beta-MoSi$_2$ in P6$_2$22, no. 180, interstitial B
functional: r2SCAN
remark: this charge state isn't settled
nearest-neighbor B-Si distance (charge state +3): 1.98 Å

sinoite (Si$_2$ON$_2$), B-on-N substitution
functional: r2SCAN
nearest-neighbor B-Si distance (charge state +1): 1.93 Å
distance of the B atom from the lattice site, charge +1: 0.16 Å
nearest-neighbor B-Si distance (charge state -1): 1.84 Å
distance of the B atom from the lattice site, charge -1: 0.39 Å
nearest-neighbor B-Si distance (charge state -2): 1.81 Å
distance of the B atom from the lattice site, charge -2: 0.57 Å

zinc-blende Ge$_{0.5}$Si$_{0.5}$, interstitial B
functional: DD-RSH-CAM
remark: the guest may have taken a host atom's site; this charge state isn't settled
nearest-neighbor B-Si distance (charge state +1): 2.05 Å

HfSiO$_4$ in I4$_1$/amd, no. 141, B-on-O substitution
functional: r2SCAN
nearest-neighbor B-Si distance (charge state -2): 1.81 Å
distance of the B atom from the lattice site, charge -2: 0.36 Å
nearest-neighbor B-Si distance (charge state -3): 1.79 Å
distance of the B atom from the lattice site, charge -3: 0.32 Å